DFT results

formula  symmetry  method  remark  result
trigonal lithium calcium sulfide Li2CaS2  P-3m1, #164  r²SCAN+rVV10  -  hole effective mass in the heaviest direction 1.53 m_e; VB1–VB2 splitting at the VBM 0.00 eV; minimum CB to CB+1 separation ΔE_min around the CBM 1.08 eV; minimum VB1–VB2 splitting over states near the VBM 0.00 eV
rhombohedral magnesium manganese chloride MgMnCl6  R3, #146  r²SCAN+rVV10  -  hole effective mass in the heaviest direction 7.84 m_e; VB1–VB2 splitting at the VBM 0.09 eV; minimum CB to CB+1 separation ΔE_min around the CBM 0.02 eV; minimum VB1–VB2 splitting over states near the VBM 0.01 eV
anti-Ruddlesden-Popper Ba4Sb2O  I4/mmm, #139  r²SCAN  -  hole effective mass in the heaviest direction 4.78 m_e; VB1–VB2 splitting at the VBM 0.00 eV; minimum CB to CB+1 separation ΔE_min around the CBM 0.43 eV; minimum VB1–VB2 splitting over states near the VBM 0.00 eV; magnitude of the exchange splitting of the conduction band edge 0.00 eV; depth of the highest opposite-spin valence state below the valence band maximum 0.00 eV
monoclinic lithium copper chloride Li4CuCl5  C2/c, #15  r²SCAN+rVV10  or more  hole effective mass in the heaviest direction 50 m_e
cubic rubidium sodium scandium chloride Rb2NaScCl6  Fm-3m, #225  r²SCAN+rVV10  -  hole effective mass in the heaviest direction 2.13 m_e; VB1–VB2 splitting at the VBM 0.00 eV; minimum CB to CB+1 separation ΔE_min around the CBM 0.00 eV; minimum VB1–VB2 splitting over states near the VBM 0.00 eV; magnitude of the exchange splitting of the conduction band edge 0.00 eV; depth of the highest opposite-spin valence state below the valence band maximum 0.00 eV
monoclinic CoTeCl  C2/m, #12  r²SCAN+rVV10  -  hole effective mass in the heaviest direction 7.76 m_e; VB1–VB2 splitting at the VBM 0.42 eV; minimum CB to CB+1 separation ΔE_min around the CBM 0.23 eV; minimum VB1–VB2 splitting over states near the VBM 0.19 eV; smallest principal electron effective mass in the layer plane 0.56 m_e; in-plane electron effective mass anisotropy ratio (max/min) 1.6
YCuTe2  P21/m  r²SCAN+D4  -  hole effective mass in the heaviest direction 0.85 m_e; density of states effective mass of holes m_dh 0.43 m_e; VB1–VB2 splitting at the VBM 0.07 eV; minimum VB1–VB2 splitting over states near the VBM 0.00 eV; limited electron DOS mass 1.08 m_e
cubic Ba2GaSbO6  Fm-3m, #225  r²SCAN  -  hole effective mass in the heaviest direction 1.90 m_e; VB1–VB2 splitting at the VBM 0.00 eV; min[E_CB2(k) − E_CB1(k)] for k near the CBM 4.57 eV; minimum VB1–VB2 splitting over states near the VBM 0.00 eV; magnitude of the exchange splitting of the conduction band edge 0.00 eV; depth of the highest opposite-spin valence state below the valence band maximum 0.00 eV
hexagonal silver scandium oxide AgScO2  P63/mmc, #194  r²SCAN  -  hole effective mass in the heaviest direction 3.53 m_e; VB1–VB2 splitting at the VBM 0.29 eV; minimum CB to CB+1 separation ΔE_min around the CBM 1.22 eV; minimum VB1–VB2 splitting over states near the VBM 0.00 eV; magnitude of the exchange splitting of the conduction band edge 0.00 eV; depth of the highest opposite-spin valence state below the valence band maximum 0.00 eV
monoclinic CaSb2S3I2  C2/m, #12  r²SCAN+rVV10  -  hole effective mass in the heaviest direction 16 m_e; VB1–VB2 splitting at the VBM 0.08 eV; minimum CB to CB+1 separation ΔE_min around the CBM 0.40 eV; minimum VB1–VB2 splitting over states near the VBM 0.00 eV; average in-plane m_h* 1.98 m_e
orthorhombic cadmium silicon arsenide  Pna21, #33  r²SCAN+rVV10  -  hole effective mass in the heaviest direction 1.28 m_e; VB1–VB2 splitting at the VBM 0.22 eV; minimum CB to CB+1 separation ΔE_min around the CBM 0.23 eV; minimum VB1–VB2 splitting over states near the VBM 0.13 eV; magnitude of the exchange splitting of the conduction band edge 0.00 eV; depth of the highest opposite-spin valence state below the valence band maximum 0.00 eV
tetragonal radium barium tin oxide RaBaSn2O6  P4/mmm, #123  r²SCAN  -  hole effective mass in the heaviest direction 2.05 m_e; VB1–VB2 splitting at the VBM 0.00 eV; minimum CB to CB+1 separation ΔE_min around the CBM 3.85 eV; minimum VB1–VB2 splitting over states near the VBM 0.00 eV; magnitude of the exchange splitting of the conduction band edge 0.00 eV; depth of the highest opposite-spin valence state below the valence band maximum 0.00 eV
trigonal mercuric bromide  P-3m1, #164  r²SCAN+rVV10  -  hole effective mass in the heaviest direction 2.23 m_e; VB1–VB2 splitting at the VBM 0.00 eV; minimum CB to CB+1 separation ΔE_min around the CBM 3.53 eV; minimum VB1–VB2 splitting over states near the VBM 0.00 eV; average in-plane electron effective mass 0.27 m_e
sillenite-type bismuth silicon oxide  -  r²SCAN  -  hole effective mass in the heaviest direction 1.67 m_e; VB1–VB2 splitting at the VBM 0.01 eV; minimum CB to CB+1 separation ΔE_min around the CBM 0.00 eV; minimum VB1–VB2 splitting over states near the VBM 0.00 eV; magnitude of the exchange splitting of the conduction band edge 0.00 eV; depth of the highest opposite-spin valence state below the valence band maximum 0.00 eV
monoclinic antimony sulfoiodide  C2/m, #12  r²SCAN  -  hole effective mass in the heaviest direction 3.39 m_e; density of states effective mass of holes m_dh 2.75 m_e; VB1–VB2 splitting at the VBM 0.97 eV; minimum VB1–VB2 splitting over states near the VBM 0.22 eV
BaSiH2  Pnma  r²SCAN  -  hole effective mass in the heaviest direction 0.96 m_e; VB1–VB2 splitting at the VBM 0.13 eV; minimum CB to CB+1 separation ΔE_min around the CBM 0.00 eV; minimum VB1–VB2 splitting over states near the VBM 0.07 eV; n-type N_v*K* 11.4
orthorhombic ZrGeTe4  Cmc21, #36  r²SCAN+rVV10  -  hole effective mass in the heaviest direction 0.84 m_e; VB1–VB2 splitting at the VBM 0.24 eV; minimum CB to CB+1 separation ΔE_min around the CBM 0.00 eV; minimum VB1–VB2 splitting over states near the VBM 0.14 eV; magnitude of the exchange splitting of the conduction band edge 0.00 eV; depth of the highest opposite-spin valence state below the valence band maximum 0.00 eV
monoclinic CuTe2Cl  P21/c, #14  r²SCAN+rVV10  -  hole effective mass in the heaviest direction 3.45 m_e; VB1–VB2 splitting at the VBM 0.11 eV; minimum CB to CB+1 separation ΔE_min around the CBM 0.33 eV; minimum VB1–VB2 splitting over states near the VBM 0.00 eV; m_h* (lightest in-plane direction) 1.41 m_e; hole mass anisotropy ratio m*_max/m*_min in the layer plane 1.1
hexagonal HgAs2O6  P63/mcm, #193  r²SCAN  -  hole effective mass in the heaviest direction 19.83 m_e; VB1–VB2 splitting at the VBM 0.00 eV; minimum CB to CB+1 separation ΔE_min around the CBM 2.34 eV; minimum VB1–VB2 splitting over states near the VBM 0.00 eV; magnitude of the exchange splitting of the conduction band edge 0.00 eV; depth of the highest opposite-spin valence state below the valence band maximum 0.00 eV
monoclinic ThTeO5  C2/c, #15  r²SCAN  -  hole effective mass in the heaviest direction 4.79 m_e; VB1–VB2 splitting at the VBM 0.35 eV; minimum CB to CB+1 separation ΔE_min around the CBM 1.58 eV; minimum VB1–VB2 splitting over states near the VBM 0.15 eV; magnitude of the exchange splitting of the conduction band edge 0.00 eV; depth of the highest opposite-spin valence state below the valence band maximum 0.00 eV
CsIO3  Pmn21  r²SCAN+rVV10  -  hole effective mass in the heaviest direction 1.31 m_e; VB1–VB2 splitting at the VBM 0.69 eV; minimum CB to CB+1 separation ΔE_min around the CBM 0.34 eV; minimum VB1–VB2 splitting over states near the VBM 0.59 eV; magnitude of the exchange splitting of the conduction band edge 0.00 eV; depth of the highest opposite-spin valence state below the valence band maximum 0.00 eV
rhombohedral RhTe6Cl3  R-3c, #167  r²SCAN+rVV10  -  hole effective mass in the heaviest direction 0.87 m_e; VB1–VB2 splitting at the VBM 0.00 eV; minimum CB to CB+1 separation ΔE_min around the CBM 0.00 eV; minimum VB1–VB2 splitting over states near the VBM 0.00 eV; magnitude of the exchange splitting of the conduction band edge 0.00 eV; depth of the highest opposite-spin valence state below the valence band maximum 0.00 eV
Ge4As3P5  Cm  r²SCAN  -  hole effective mass in the heaviest direction 1.20 m_e; density of states effective mass of holes m_dh 1.41 m_e; VB1–VB2 splitting at the VBM 0.23 eV; minimum VB1–VB2 splitting over states near the VBM 0.05 eV; limited electron DOS mass 3.62 m_e
rhombohedral In2ICl  R-3m, #166  r²SCAN+rVV10  -  hole effective mass in the heaviest direction 0.36 m_e; VB1–VB2 splitting at the VBM 2.26 eV; minimum CB to CB+1 separation ΔE_min around the CBM 0.90 eV; minimum VB1–VB2 splitting over states near the VBM 2.16 eV; average effective mass of the heavier carrier 0.33 m_e
hexagonal MoTeSe  P63mc, #186  r²SCAN  -  hole effective mass in the heaviest direction 1.86 m_e; VB1–VB2 splitting at the VBM 0.43 eV; minimum CB to CB+1 separation ΔE_min around the CBM 0.44 eV; minimum VB1–VB2 splitting over states near the VBM 0.07 eV; ⟨m_h*⟩ parallel to the layers (r²SCAN) 0.94 m_e
AgSbS2  Fdd2  r²SCAN+rVV10  -  hole effective mass in the heaviest direction 0.29 m_e; VB1–VB2 splitting at the VBM 0.42 eV; minimum CB to CB+1 separation ΔE_min around the CBM 0.00 eV; minimum VB1–VB2 splitting over states near the VBM 0.14 eV; average effective mass of the heavier carrier 0.38 m_e
orthorhombic zinc hafnium sulfide ZnHfS3  Cmc21, #36  r²SCAN+rVV10  -  hole effective mass in the heaviest direction 1.58 m_e; VB1–VB2 splitting at the VBM 0.05 eV; minimum CB to CB+1 separation ΔE_min around the CBM 0.15 eV; minimum VB1–VB2 splitting over states near the VBM 0.00 eV; average in-plane m_h* 1.54 m_e
HgPSeS2  P-1  r²SCAN  -  hole effective mass in the heaviest direction 5.76 m_e; VB1–VB2 splitting at the VBM 0.42 eV; minimum CB to CB+1 separation ΔE_min around the CBM 0.44 eV; minimum VB1–VB2 splitting over states near the VBM 0.34 eV; effective mass of holes in the lightest intralayer direction at the r2SCAN level 0.34 m_e; in-plane m*_h,max/m*_h,min (r2SCAN) 7.5
monoclinic Li4Ge5O12  C2/c, #15  r²SCAN  or more  hole effective mass in the heaviest direction 50 m_e
monoclinic calcium mercury bromide CaHgBr4  C2/m, #12  r²SCAN+rVV10  -  hole effective mass in the heaviest direction 5.88 m_e; VB1–VB2 splitting at the VBM 0.08 eV; minimum CB to CB+1 separation ΔE_min around the CBM 3.01 eV; minimum VB1–VB2 splitting over states near the VBM 0.01 eV; average in-plane electron effective mass 0.34 m_e
orthorhombic strontium stannate  Imma, #74  r²SCAN  -  hole effective mass in the heaviest direction 3.25 m_e; VB1–VB2 splitting at the VBM 0.54 eV; min[E_CB2(k) − E_CB1(k)] for k near the CBM 3.79 eV; minimum VB1–VB2 splitting over states near the VBM 0.14 eV
tetragonal Tl2ICl  P4/mmm, #123  r²SCAN+rVV10  -  hole effective mass in the heaviest direction 0.65 m_e; VB1–VB2 splitting at the VBM 0.48 eV; minimum CB to CB+1 separation ΔE_min around the CBM 0.12 eV; minimum VB1–VB2 splitting over states near the VBM 0.21 eV; average effective mass of the heavier carrier 0.56 m_e